Computed values

orthorhombic Ru1 Se3 Sr1 (No. 62) by r2SCAN => E_f -0.87 eV atom⁻¹
hexagonal Al1 Pd2 Ta1 (No. 194) by PBEsol => E_f -0.48 eV atom⁻¹
trigonal Au2 Fe1 In2 (No. 164) by r2SCAN => E_f -0.05 eV atom⁻¹
BaMg2Ag3 (P4/mmm) by PBEsol => E_f -0.17 eV atom⁻¹
SiSn (P63mc) by PBEsol => E_f 0.15 eV atom⁻¹
Ir2Cu3Al3 (P3m1) by AM05+SOC (remark: doubtful: it includes the strain energy of another functional's geometry) => E_f -0.32 eV atom⁻¹
orthorhombic Ir1 Nb1 (No. 62) by PET-OMat-S (machine-learned potential) => E_f -0.45 eV atom⁻¹
tetragonal In1 La2 O2 (No. 139) by PBEsol => E_f -2.44 eV atom⁻¹
rhombohedral Cu1 O6 Sn2 Zn1 (No. 146) by MACE-MPA-0 (machine-learned potential) => E_f -1.45 eV atom⁻¹
Pb2CdSnTe4 (R-3m) by SevenNet-l3i5 (machine-learned potential) => E_f -0.36 eV atom⁻¹
monoclinic Ge4 Si7 Sn1 (No. 8) by r2SCAN => E_f 0.08 eV atom⁻¹
CoPd4In5 (P4/mmm) by LDA (remark: doubtful: it includes the strain energy of another functional's geometry) => E_f -0.41 eV atom⁻¹
orthorhombic Ge3 Pt2 Sc2 (No. 63) by r2SCAN => E_f -0.84 eV atom⁻¹
monoclinic ordered Ba0.5Ca0.5Mn2Bi2 (No. 6) by PET-OMat-S (machine-learned potential) (remark: not the ground state) => E_f -0.06 eV atom⁻¹
langasite-type Ca3Al3Si2TaO14 by WC (remark: doubtful: it includes the strain energy of another functional's geometry) => E_f -3.06 eV atom⁻¹
rhombohedral C1 Nb2 Se2 (No. 166) by r2SCAN (remark: doubtful: it includes the strain energy of another functional's geometry) => E_f -0.93 eV atom⁻¹
orthorhombic ordered NaBr0.5I0.5 (No. 74) by PBEsol => E_f -1.53 eV atom⁻¹
rhombohedral Cs1 Se2 Sm1 (No. 166) by PET-OMat-S (machine-learned potential) => E_f -1.73 eV atom⁻¹
orthorhombic ordered Na3OCl0.5Br0.5 (No. 65) by r2SCAN => E_f -1.65 eV atom⁻¹
HfCr2In (P4/mmm) by OFR2 (remark: not the ground state) => E_f 0.20 eV atom⁻¹
orthorhombic F4 H2 Sr1 (No. 70) by HSE06 => E_f -2.75 eV atom⁻¹
trigonal Ga2 N3 P3 Sc4 (No. 156) by PET-MAD-S 1.6 (machine-learned potential) => E_f -1.05 eV atom⁻¹
In2Al4AsPSb4 (Cm) by TPSS (remark: doubtful: it includes the strain energy of another functional's geometry) => E_f -0.13 eV atom⁻¹
hexagonal Cs2 Na1 P1 (No. 194) by LDA (remark: doubtful: it relaxed to a cell whose proportions differ from the given one's by over 8%) => E_f -0.33 eV atom⁻¹
rhombohedral O2 V1 W1 (No. 166) by SOGGA => E_f -1.51 eV atom⁻¹
orthorhombic F5 Sc1 Sr1 (No. 71) by r2SCAN => E_f -4.22 eV atom⁻¹
monoclinic ordered SbGaS2.5Se0.5 (No. 5) by WC (remark: doubtful: it includes the strain energy of another functional's geometry) => E_f -0.35 eV atom⁻¹
KNa4Cl5 (Immm) by r²SCAN+rVV10 (remark: doubtful: it includes the strain energy of another functional's geometry) => E_f -2.14 eV atom⁻¹
orthorhombic Al4 Cu1 Pt3 (No. 47) by LDA (remark: doubtful: it includes the strain energy of another functional's geometry) => E_f -0.78 eV atom⁻¹
Cu3Ni (P4/mmm) by PET-OMat-S (machine-learned potential) => E_f 0.01 eV atom⁻¹
hexagonal C3 Hf4 In1 (No. 194) by OFR2 (remark: doubtful: it includes the strain energy of another functional's geometry) => E_f -1.01 eV atom⁻¹
triclinic Au1 Cu1 Mg3 Y2 (No. 1) by r2SCAN (remark: doubtful: the cells may differ in a second way, such as a distortion that only some of them made, so their differences needn't come from the stated change) => E_f -0.35 eV atom⁻¹